When orthorhombic ordered ScHf<sub>0.5</sub>Zr<sub>0.5</sub>Co<sub>2</sub>In (space group Amm2) is calculated with MACE-MPA-0 (machine-learned potential), the shear modulus (Hill average) is 39.71 GPa, the Young's modulus (Hill average) is 105.4 GPa, the highest zone-centre vibration of the computed cell is 207.0 cm⁻¹ and the energy of mixing from ScZrCo2In and ScHfCo2In in the Cmmm structure is 1.484 meV/atom.
When tetragonal ordered SrHf<sub>0.5</sub>Ti<sub>0.5</sub>O<sub>3</sub> (space group P4mm) is calculated with r2SCAN (remark: doubtful: it includes the strain energy of another functional's geometry), the energy of formation is -3.60 eV/atom.
When a sheet of TiSnS4 (space group P2/m) (2 layers) is calculated with PBE+D3(BJ) (remark: doubtful), the work function is 6.37 eV.
When the tetragonal La<sub>2</sub>N<sub>4</sub>O<sub>3</sub>Si<sub>3</sub>(100) surface (space group P-42<sub>1</sub>m) (3.9 Å thick) is calculated with r2SCAN, the electron affinity is 1.49 eV.
We ran r2SCAN on a two-dimensional crystal of monoclinic Hf<sub>2</sub>S<sub>6</sub>Ti (space group C2/m) (1-layer-thick film) and found that its calculated band gap is 0.82 eV.
We ran PBE on the hexagonal Pt<sub>2</sub>Si<sub>3</sub>(11-20) surface (space group P6<sub>3</sub>/mmc) (3.9 Å thick) and found that its work function is 4.90 eV.
We ran LAK on Ti2VW3N6 (space group Imm2) (remark: doubtful) and found that its density of states within about 0.4 eV of the Fermi level is 0.200 states/eV per atom.
We ran rigid-ion Morse (force field) on TiSn3O8 (space group P3m1) and found that its volume is 27.5 Å³/atom.
We ran PBE on the (100) surface of ZnSiO3 (space group C2/m) (17.8 Å film) and found that its surface energy is 1.57 J/m2.
When a neutral lead vacancy (V<sub>Pb</sub>) in galena (lead sulfide) (Pb-rich environment, 32 atoms per supercell) is calculated with rSCAN, the defect formation energy is 2.72 eV.
When a neutral nitrogen vacancy (V<sub>N</sub>) in rhombohedral CNNb<sub>2</sub> (space group R-3m) (28-atom simulation cell) is calculated with PBE, the density of states within about 0.4 eV of the Fermi level is 0.336 states/eV per atom.
When substitutional niobium (Nb<sub>Ta</sub>) in α-tantalum (substituted fraction x = 1/32) is calculated with PBE, the substitution energy is -0.02 eV.
We ran PBEsol on the (10-10) surface of Sc2GaN3 (space group P-3m1) (5.4 Å film) and found that its ionization energy is 5.25 eV.
We ran SCAN on tetragonal ordered Ba<sub>0.5</sub>Sr<sub>0.5</sub>Hf<sub>0.5</sub>Ti<sub>0.5</sub>O<sub>3</sub> (space group I-4) (remark: doubtful: it includes the strain energy of another functional's geometry) and found that its energy of mixing from BaSrHf2O6 and BaSrTi2O6 in the I-42m structure is 3.31 meV/atom.
When a neutral S vacancy (site 1 of 3) in TaWS3Se (space group P3m1) (24-atom cell) is calculated with PBE+D3(BJ), the mean outward shift of the defect site's first shell of neighbours is -0.043 Å and the largest shift of a host atom is 0.047 Å.
When the (100) surface of TiTa2Nb2N5 (space group C2/m) (3.5 Å film) is calculated with PBEsol, the mean distance to the nearest neighbour is 2.035 Å, the distance between the film's outermost nuclei is 2.873 Å and the shortest distance between two atoms is 1.996 Å.
When monoclinic ordered Al<sub>0.25</sub>Ga<sub>0.75</sub>As (space group Cm) is calculated with PBE, the volume is 23.7 Å³/atom.
We ran MACE-MPA-0 (machine-learned potential) on cubic Cl<sub>3</sub>FNa<sub>4</sub> (space group Pm-3m) and found that its bulk modulus is 24 GPa.
We ran PBEsol on a (010)-oriented surface of orthorhombic zirconium diphosphide (ZrP<sub>2</sub>) (space group Pnma) (5.2 Å thick) and found that its density of states within about 0.2 eV of the Fermi level is 0.244 states/eV per atom.
We ran PBEsol on rock-salt strontium telluride (space group Fm-3m) and found that its energy of formation is -1.73 eV/atom.
We ran WC on the tetragonal Al<sub>2</sub>NiTa(100) surface (space group I-4m2) (9.4 Å thick) and found that its work function is 4.31 eV.
When a phosphorus substitutional on oxygen (P<sub>O</sub>) (site 2 of 4) in trigonal ordered Mg<sub>0.25</sub>Zn<sub>0.75</sub>O (space group P3m1) (substituted fraction x = 1/16) is calculated with PBEsol, the lattice constant a is 3.271 Å, the lattice constant c is 10.57 Å, the mean distance from the doped site to its 4 nearest neighbours is 2.224 Å and the change in volume per atom is 3.523 %.
We ran PBE on Hf2TaC3 (space group I4/mmm) and found that its lattice constant a is 3.246 Å, its lattice constant c is 13.74 Å, its density is 13.17 g/cm³, its mean distance to the nearest neighbour is 2.262 Å and its shortest distance between two atoms is 2.242 Å.
We ran HSE06@PBE on a (110) film of Na2Se (about 10 Å thick, with Li for the outermost Na) and found that its calculated band gap is 3.12 eV.
We ran PW91 on a neutral aluminum antisite on the arsenic site (Al<sub>As</sub>) (next to 3 In and 3 Sc) in trigonal AlAs<sub>3</sub>InSc (space group P3m1) (24-atom cell, μ<sub>i</sub> = μ<sub>i</sub>(pure element)) (remark: doubtful: it includes the strain energy of another functional's geometry) and found that its defect formation energy is 2.06 eV.
When Sb substituting for Se in WMo3Se2Te6 (space group Imm2) (1 in 4) is calculated with r²SCAN+rVV10 (remark: doubtful: it includes the strain energy of another functional's geometry), the substitution energy is 1.78 eV.
When trigonal ordered ScGe<sub>2</sub>In<sub>0.5</sub>Ga<sub>0.5</sub>Te<sub>5</sub> (space group P3m1) is calculated with LDA (remark: doubtful: it includes the strain energy of another functional's geometry), the energy of formation is -0.36 eV/atom.
When the tetragonal B<sub>2</sub>CoV(100) surface (space group I-4m2) (4.4 Å thick) is calculated with PBEsol, the work function is 4.65 eV.
We ran PBE on orthorhombic PdPtSi<sub>2</sub> (space group Pmn2<sub>1</sub>) and found that its density of states within about 0.2 eV of the Fermi level is 0.231 states/eV per atom.
We ran AM05 on SiGe7 (space group R3) and found that its density of states within about 0.4 eV of the Fermi level is 0.120 states/eV per atom.
When a chlorine substitutional on tellurium (Cl<sub>Te</sub>) in trigonal PtSTe (space group P-3m1) (substituted fraction x = 1/8) is calculated with r²SCAN+D3(BJ), the substitution energy is -0.30 eV.
We ran PBEsol on Cd substituting for Li (site 2 of 2) in 9R Li (space group R-3m) (1 in 48) and found that its lattice constant a is 3.067 Å, its lattice constant c is 22.22 Å, its mean distance from the doped site to its 12 nearest neighbours is 2.979 Å and its change in volume per atom is -1.443 %.